Calculated properties

With r2SCAN meta-GGA, we obtain for orthorhombic HfTiSn₂O₈ [Imm2] a formation energy per atom of -2.72 eV per atom.
Calculations on an atomically thin sheet of monoclinic P₂Se₃ [P2₁/c] (2 layers) with r2SCAN+D3(BJ) yield an EA of 3.65 eV.
With GGA-PBEsol, we obtain for chlorine substituting for oxygen (ClO) (4-fold site) in orthorhombic HfZr₂TiO₈ [Fmm2] (1 in 16) (remark: doubtful: it relaxed to a cell whose proportions differ from the given one's by over 8%) a computed max. energy gap near EF of 3.228 eV and a computed energy gap between occupied and unoccupied states of 0.000 eV.
Calculations on monoclinic GaBAl₂N₂P₂ [Pm] with GGA-PBE yield a V/N of 13.5 Å^3/atom.